DFT results

| crystal | symmetry | theory | average DOS within approximately ±0.4 eV of the Fermi level [states/eV per atom] |
|---|---|---|---|
| InAg$_2$Y$_3$ | P4/mmm, #123 | optB86b-vdW | 0.855 |